First-principles data

La3Y5Al8O24 [Pm] / DFT-r2SCAN / magnetic moment: 0.00 μB/atom
CsMg2(BF4)5 [C2/m, No. 12] / DFT-r2SCAN / magnetic moment: 0.00 μB/atom
Nb3Mo11P7S14 [P321, No. 150] / r2SCAN+rVV10 / magnetic moment: 0.00 μB/atom
La48Ni15N [Cm] / DFT-r2SCAN (remark: the magnetic order is undecided) / magnetic moment: 0.01 μB/atom
SmFe2Si2 [I4/mmm] / DFT-PBEsol (remark: 4f moments left out) / magnetic moment: 0.00 μB/atom
CdBe4Te5 [I-4] / DFT-r2SCAN / magnetic moment: 0.00 μB/atom
Hf6C5H [C2/m, No. 12] / DFT-r2SCAN / magnetic moment: 0.00 μB/atom
Ba3ZnO4 [I-43d, No. 220] / DFT-r2SCAN / magnetic moment: 0.00 μB/atom